crystal	case	functional	remark	work-function-corrected Cr 2p3/2 binding energy shift vs. Cr with 6 bonded C neighbours in Cr(CO)6 vapour (Φ of the adsorbate-free surface added) [eV]
clean (110) surface of NiAl	Cr atom (in C5CrO5; bonded to 5 C and O) of reacted Cr(CO)6 (split into C5CrO5 (on Al and Ni) and CO (on Ni)), adsorbed at a surface density of 1.08 × 10¹⁴ per cm²	RPBE ΔSCF on r2SCAN+rVV10 geometries	not checked against measurements; other products may be lower; less sure for a transition metal in a compound	-2.76